Calculated properties

Calculations on Hf₂ZrNiPd₃As₄ (Pm, No. 6) with r2SCAN meta-GGA yield a mean atoms-in-molecules (AIM) charge on Hf of 1.73 e, a mean atoms-in-molecules (AIM) charge on Zr of 1.64 e, a mean atoms-in-molecules (AIM) charge on Ni of -0.18 e, a mean atoms-in-molecules (AIM) charge on Pd of -0.46 e and a mean atoms-in-molecules (AIM) charge on As of -0.89 e.